Computed values

ordered TiAl$_{0.5}$Ga$_{0.5}$O$_{3}$ (R3) by LAK → N(E) within ~0.4 eV of E$_{F}$ 0.482 states/eV per atom, spin polarization P close to the Fermi level 99.95 %, maximum site-projected spin moment 0.926 μB
Ga4Al4P3N5 (I-42m) by DFT (PBEsol) (remark: doubtful) → N(E) within ~0.4 eV of E$_{F}$ 0.043 states/eV per atom